First-principles data

crystal  symmetry  functional  result
B1 PbTe  -  r2SCAN+rVV10 shifted to the HSE06 gap  direct absorption coefficient at 589 nm 70 per μm; theoretical maximum power conversion efficiency of a 0.5 μm thick solar cell from direct absorption 27.7 %
Cs2SnGeI6  Fm-3m  r2SCAN+rVV10 shifted to the HSE06 gap  direct absorption coefficient at 589 nm 29 per μm; theoretical maximum power conversion efficiency of a 0.5 μm thick solar cell from direct absorption 18.0 %
half-Heusler TiRhSb  F4̄3m  r2SCAN shifted to the HSE06 gap  direct absorption coefficient at 589 nm 0.00 per μm; theoretical maximum power conversion efficiency of a 0.5 μm thick solar cell from direct absorption 8.0 %
TlAg₃HfTe₄  P4̄3m  r2SCAN+rVV10 shifted to the HSE06 gap  direct absorption coefficient at 589 nm 0.00 per μm; theoretical maximum power conversion efficiency of a 0.5 μm thick solar cell from direct absorption 6.1 %
KNbBr₆  F4̄3m  r2SCAN+rVV10 shifted to the HSE06 gap  direct absorption coefficient at 589 nm 0.00 per μm; theoretical maximum power conversion efficiency of a 0.5 μm thick solar cell from direct absorption 16.2 %
Ba2CePaO6  Fm-3m  r2SCAN shifted to the HSE06 gap  direct absorption coefficient at 589 nm 0.00 per μm
BaSe  Pm3̄m  r2SCAN+rVV10 shifted to the HSE06 gap  direct absorption coefficient at 589 nm 0.00 per μm; theoretical maximum power conversion efficiency of a 0.5 μm thick solar cell from direct absorption 15.5 %
Cs₂NaTlBr₆  Fm3̄m  r2SCAN+rVV10 shifted to the HSE06 gap  direct absorption coefficient at 589 nm 0.00 per μm; theoretical maximum power conversion efficiency of a 0.5 μm thick solar cell from direct absorption 13.7 %